DFT results

Q: What does r²SCAN+rVV10 give for Cs3Pb2CdBr9 in P-3m1?
A: The electrons per atom (filled shells, Cs 5p) is 6.0, the band centre from the valence band top (filled shells, Cs 5p) is -7.48 eV, the electrons per atom (filled shells, Pb 6s) is 1.9, the band centre from the valence band top (filled shells, Pb 6s) is -6.53 eV, the electrons per atom (filled shells, Pb 6p) is 1.4 and the electrons per atom (filled shells, Cd 4d) is 10.

Task: estimate the r²SCAN result for ordered In$_{4.5}$Ga$_{0.5}$Bi in P4/mmm.
Answer: electrons per atom (filled shells, Ga 4p) 1.7, band centre from the Fermi level (filled shells, Ga 4p) -3.49 eV, electrons per atom (filled shells, Bi 6s) 1.8, band centre from the Fermi level (filled shells, Bi 6s) -10.62 eV, electrons per atom (filled shells, Bi 6p) 3.0 and band centre from the Fermi level (filled shells, Bi 6p) -2.80 eV

Task: estimate the r²SCAN result for Fe3Rh4Zn in Pmmm.
Answer: electrons per atom (filled shells, Fe 3d) 6.4, band centre from the Fermi level (filled shells, Fe 3d) -4.08 eV, electrons per atom (filled shells, Rh 4d) 8.5, band centre from the Fermi level (filled shells, Rh 4d) -3.02 eV, electrons per atom (filled shells, Zn 3d) 10 and band centre from the Fermi level (filled shells, Zn 3d) -7.18 eV

Q: What does r²SCAN+rVV10 give for AgCdScBr$_6$ in P$\bar{3}$1c?
A: The electrons per atom (filled shells, Ag 4d) is 9.9, the band centre from the valence band top (filled shells, Ag 4d) is -1.92 eV, the electrons per atom (filled shells, Cd 4d) is 10, the band centre from the valence band top (filled shells, Cd 4d) is -7.59 eV, the electrons per atom (filled shells, Sc 3d) is 1.5 and the electrons per atom (filled shells, Br 4p) is 5.5.

Q: What does r²SCAN give for Sr$_2$BiPtO$_6$ in C2/m?
A: The electrons per atom (filled shells, O 2p) is 5.0 and the band centre from the valence band top (filled shells, O 2p) is -2.69 eV.

Task: estimate the r²SCAN result for K$_6$CdF$_8$ in Fm$\bar{3}$m.
Answer: electrons per atom (filled shells, K 3p) 6.0, band centre from the valence band top (filled shells, K 3p) -10.12 eV, electrons per atom (filled shells, Cd 4d) 10, band centre from the valence band top (filled shells, Cd 4d) -4.69 eV, electrons per atom (filled shells, F 2p) 5.8 and band centre from the valence band top (filled shells, F 2p) -0.97 eV

Task: estimate the r²SCAN result for Pd$_2$Al$_5$ in C2/c.
Answer: electrons per atom (filled shells, Pd 4d) 9.3, band centre from the Fermi level (filled shells, Pd 4d) -4.66 eV, electrons per atom (filled shells, Al 3p) 2.2 and band centre from the Fermi level (filled shells, Al 3p) -4.25 eV

Task: estimate the r²SCAN result for SrCa3F8 in Pm-3m.
Answer: electrons per atom (filled shells, F 2p) 5.8 and band centre from the valence band top (filled shells, F 2p) -1.07 eV

Q: What does r²SCAN give for SrPdPtGa$_2$ in P4/nmm?
A: The electrons per atom (filled shells, Pd 4d) is 9.3, the band centre from the Fermi level (filled shells, Pd 4d) is -3.46 eV, the electrons per atom (filled shells, Pt 5d) is 9.1, the band centre from the Fermi level (filled shells, Pt 5d) is -3.50 eV, the electrons per atom (filled shells, Ga 4s) is 1.3 and the band centre from the Fermi level (filled shells, Ga 4s) is -6.56 eV.

Q: What does r²SCAN+U give for RbMnAs$_2$O$_7$ in P$\bar{1}$?
A: The electrons per atom (filled shells, Rb 4p) is 6.0, the band centre from the valence band top (filled shells, Rb 4p) is -8.95 eV, the electrons per atom (filled shells, Mn 3d) is 4.8, the band centre from the valence band top (filled shells, Mn 3d) is -3.38 eV, the electrons per atom (filled shells, As 4s) is 0.5 and the band centre from the valence band top (filled shells, As 4s) is -9.32 eV.

Task: estimate the r²SCAN+rVV10 result for C$_4$H$_{11}$BBrF$_4$N in P2$_1$/m.
Answer: electrons per atom (filled shells, C 2p) 3.1, band centre from the valence band top (filled shells, C 2p) -4.41 eV, electrons per atom (filled shells, H 1s) 0.7, band centre from the valence band top (filled shells, H 1s) -4.81 eV, electrons per atom (filled shells, B 2p) 0.8 and band centre from the valence band top (filled shells, B 2p) -5.72 eV

Task: estimate the r²SCAN+rVV10 result for BaHf$_4$S$_8$ in R$\bar{3}$m.
Answer: electrons per atom (filled shells, Ba 5p) 6.0, band centre from the Fermi level (filled shells, Ba 5p) -14.21 eV, electrons per atom (filled shells, Hf 5d) 2.8, electrons per atom (filled shells, S 3p) 4.7 and band centre from the Fermi level (filled shells, S 3p) -4.33 eV

Q: What does r²SCAN give for Pd2Hg5 in P4/mbm?
A: The electrons per atom (filled shells, Pd 4d) is 9.6, the band centre from the Fermi level (filled shells, Pd 4d) is -2.51 eV, the electrons per atom (filled shells, Hg 5d) is 10 and the band centre from the Fermi level (filled shells, Hg 5d) is -7.62 eV.

Task: estimate the r²SCAN result for Ba$_2$Ca$_6$Mg in C2/m.
Answer: electrons per atom (filled shells, Ba 5p) 6.0 and band centre from the Fermi level (filled shells, Ba 5p) -14.31 eV

Task: estimate the r²SCAN+U+rVV10 result for Bi$_2$FeF$_8$ in C2/m.
Answer: electrons per atom (filled shells, Bi 6s) 1.9, band centre from the valence band top (filled shells, Bi 6s) -9.12 eV, electrons per atom (filled shells, Bi 6p) 1.0, band centre from the valence band top (filled shells, Bi 6p) -6.01 eV, electrons per atom (filled shells, Fe 3d) 6.1 and band centre from the valence band top (filled shells, Fe 3d) -3.25 eV

Q: What does r²SCAN give for Hf$_2$Pd$_2$AlSb in I$\bar{4}$2d?
A: The electrons per atom (filled shells, Hf 5d) is 2.9, the band centre from the valence band top (filled shells, Hf 5d) is -2.29 eV, the electrons per atom (filled shells, Pd 4d) is 9.1, the band centre from the valence band top (filled shells, Pd 4d) is -4.17 eV, the electrons per atom (filled shells, Al 3p) is 2.5 and the band centre from the valence band top (filled shells, Al 3p) is -2.00 eV.

Q: What does r²SCAN give for Ag$_2$MnS$_3$ in Cc?
A: The electrons per atom (filled shells, Ag 4d) is 9.7, the band centre from the Fermi level (filled shells, Ag 4d) is -3.65 eV, the electrons per atom (filled shells, Mn 3d) is 5.3, the band centre from the Fermi level (filled shells, Mn 3d) is -3.07 eV, the electrons per atom (filled shells, S 3p) is 4.8 and the band centre from the Fermi level (filled shells, S 3p) is -3.22 eV.

Task: estimate the r²SCAN+rVV10 result for CH4N2S in Pmc21.
Answer: electrons per atom (filled shells, C 2p) 1.9, band centre from the valence band top (filled shells, C 2p) -6.28 eV, electrons per atom (filled shells, H 1s) 0.5, band centre from the valence band top (filled shells, H 1s) -8.30 eV, electrons per atom (filled shells, N 2p) 4.0 and band centre from the valence band top (filled shells, N 2p) -6.07 eV

Q: What does r²SCAN give for tetragonal SrC2 in I4/mmm?
A: The electrons per atom (filled shells, C 2p) is 3.3 and the band centre from the valence band top (filled shells, C 2p) is -1.80 eV.

Task: estimate the r²SCAN result for CaSc4Ir5 in P4/mmm.
Answer: electrons per atom (filled shells, Sc 3d) 1.9, band centre from the Fermi level (filled shells, Sc 3d) -2.74 eV, electrons per atom (filled shells, Ir 5d) 8.2 and band centre from the Fermi level (filled shells, Ir 5d) -2.64 eV

Task: estimate the r²SCAN+rVV10 result for MnTi$_2$Te$_6$ in P$\bar{3}$m1.
Answer: electrons per atom (filled shells, Te 5p) 4.4 and band centre from the Fermi level (filled shells, Te 5p) -2.92 eV

Q: What does r²SCAN give for TlHPO$_3$ in P2$_1$/c?
A: The electrons per atom (filled shells, Tl 6s) is 1.9, the band centre from the valence band top (filled shells, Tl 6s) is -2.75 eV, the electrons per atom (filled shells, Tl 6p) is 0.5, the band centre from the valence band top (filled shells, Tl 6p) is -3.20 eV, the electrons per atom (filled shells, H 1s) is 0.4 and the band centre from the valence band top (filled shells, H 1s) is -8.17 eV.

Q: What does r²SCAN+rVV10 give for KNaSc$_2$Cl$_8$ in P2/m?
A: The electrons per atom (filled shells, K 3p) is 6.0, the band centre from the valence band top (filled shells, K 3p) is -10.83 eV, the electrons per atom (filled shells, Sc 3d) is 1.5, the electrons per atom (filled shells, Cl 3p) is 5.5 and the band centre from the valence band top (filled shells, Cl 3p) is -1.38 eV.

Task: estimate the r²SCAN result for La$_2$GaGe$_3$ in Pmm2.
Answer: electrons per atom (filled shells, La 5d) 2.1, band centre from the Fermi level (filled shells, La 5d) -2.38 eV, electrons per atom (filled shells, La 4f) 0.2, band centre from the Fermi level (filled shells, La 4f) -1.57 eV, electrons per atom (filled shells, Ga 4s) 1.0 and band centre from the Fermi level (filled shells, Ga 4s) -7.18 eV

Task: estimate the r²SCAN result for Eu$_3$AlVS$_7$ in P6$_3$.
Answer: electrons per atom (filled shells, S 3p) 4.7 and band centre from the Fermi level (filled shells, S 3p) -2.49 eV

Task: estimate the r²SCAN+U result for Ca$_2$CeMoO$_6$ in P2$_1$/c.
Answer: electrons per atom (filled shells, O 2p) 5.0 and band centre from the valence band top (filled shells, O 2p) -3.51 eV

Task: estimate the r²SCAN result for AuCrGeS$_3$ in Cmcm.
Answer: electrons per atom (filled shells, Au 5d) 9.5, band centre from the valence band top (filled shells, Au 5d) -4.05 eV, electrons per atom (filled shells, Cr 3d) 4.7, band centre from the valence band top (filled shells, Cr 3d) -2.59 eV, electrons per atom (filled shells, Ge 4s) 1.8 and band centre from the valence band top (filled shells, Ge 4s) -7.09 eV

Task: estimate the r²SCAN+rVV10 result for C12H20CuN10O6 in P-1.
Answer: electrons per atom (filled shells, N 2p) 3.3, band centre from the valence band top (filled shells, N 2p) -5.68 eV, electrons per atom (filled shells, H 1s) 0.6 and band centre from the valence band top (filled shells, H 1s) -5.95 eV

Q: What does r²SCAN give for Sr3MoO6 in P21/c?
A: The electrons per atom (filled shells, Mo 4d) is 3.3, the band centre from the valence band top (filled shells, Mo 4d) is -3.82 eV, the electrons per atom (filled shells, O 2p) is 5.1 and the band centre from the valence band top (filled shells, O 2p) is -1.65 eV.

Q: What does r²SCAN give for La$_6$Cu$_5$Al in Cmmm?
A: The electrons per atom (filled shells, La 5d) is 2.4, the band centre from the Fermi level (filled shells, La 5d) is -1.88 eV, the electrons per atom (filled shells, La 4f) is 0.2, the band centre from the Fermi level (filled shells, La 4f) is -1.38 eV, the electrons per atom (filled shells, Cu 3d) is 9.7 and the band centre from the Fermi level (filled shells, Cu 3d) is -3.03 eV.

Task: estimate the r²SCAN result for K$_4$Ni(N$_3$)$_6$·2H$_2$O in P$\bar{1}$.
Answer: electrons per atom (filled shells, K 3p) 6.0, band centre from the valence band top (filled shells, K 3p) -12.75 eV, electrons per atom (filled shells, Ni 3d) 8.3, band centre from the valence band top (filled shells, Ni 3d) -1.69 eV, electrons per atom (filled shells, O 2p) 5.0 and band centre from the valence band top (filled shells, O 2p) -5.03 eV

Q: What does r²SCAN give for Pt$_5$ZnP in P4/mmm?
A: The electrons per atom (filled shells, Pt 5d) is 9.0, the band centre from the Fermi level (filled shells, Pt 5d) is -3.35 eV, the electrons per atom (filled shells, Zn 3d) is 10, the band centre from the Fermi level (filled shells, Zn 3d) is -6.92 eV, the electrons per atom (filled shells, P 3p) is 3.5 and the band centre from the Fermi level (filled shells, P 3p) is -6.10 eV.